First-principles data

When a dilute solid solution of niobium in Hf2N (P4_2/mnm) is calculated with r²SCAN, the ΔH_sol(Nb on Hf site) is 0.39 eV, the solution energy of Nb on the Hf site at saturation is 0.39 eV and the volume change per Nb atom substituting for Hf is -2.8 Å³.